Simulation summary

[DFT (LDA)] CdO2Pb (space group #99) (remark: doubtful: the cell is unstable against strain in DFT): C11 = 65.05 GPa, C12 = 96.49 GPa, C13 = 22.57 GPa, C33 = 27.71 GPa, C44 = 4.60 GPa
[DFT-PBE] GeTi (space group #216) (remark: doubtful: the cell is unstable against strain in DFT): C11 = 50.34 GPa, C12 = 64.71 GPa, C44 = -12.74 GPa